Crystal, Space group, System, Functional, Remark, Result, observed
Ir8Ni3, C2/m, -, LDA, -, "near-Fermi-level density of states (DOS, window half-width ≈ 0.4 eV) 1.204 states/eV per atom", -
Hf5Ga2C3, R-3m, -0.8% biaxial strain in the (10-10) plane, MACE-MPA-0 (machine-learned potential), -, volume 15.4 Å³ per atom, -
Ag3PO4, I-42m, -, r2SCAN, -, lattice constant a 4.869 Å; cell parameter along the c axis 9.633 Å; calculated density 6.086 g/cm³; average nearest-neighbor distance ⟨dNN⟩ 1.844 Å, "Ag3PO4 (cubic, P-43n): density 6.37 g/cm³ (298 K)"
PbSn2ZnTe4, Pmm2, -, SevenNet-0 (machine-learned potential), -, frequency of the lowest Γ-point optical mode (negative values denote imaginary frequencies) -94.49 cm⁻¹, -
TaS2, P42/mnm, -, HSE06, -, "near-Fermi-level density of states (DOS, window half-width ≈ 0.2 eV) 0.405 states/eV per atom", -
Ag2GeSiTe4, Fmm2, "+2% strain along [001], no Poisson relaxation", HSE06, -, computed energy gap 0.63 eV, -
GaAgS2, R-3m, "+0.75% shear, axes [11-20] and [1-100]", HISS, doubtful, orientationally averaged effective hole mass (harmonic average) 0.546 m_0, -
Zn6PbTe7, R3m, -, PBEsol, -, volume 29.9 Å³ per atom, -